Simulation summary

With GGA-PBE, we obtain for Zn₂SSe (P3m1) ((0001)-plane biaxial strain: -4.5%, cell clamped out of plane) a mean nearest-neighbor separation of 2.325 Å, a shortest Zn nearest-neighbour distance of 2.301 Å and a distance from Zn to its farthest first-shell neighbor of 2.426 Å. Calculations on Hf₃Zr₂N₅ (C2/m) (-2.4% uniaxial deformation along [001], cell otherwise fixed) with GGA-PBE yield a mean nearest-neighbor separation of 2.221 Å, a shortest Hf nearest-neighbour distance of 2.202 Å and a distance from Hf to its farthest first-shell neighbor of 2.280 Å.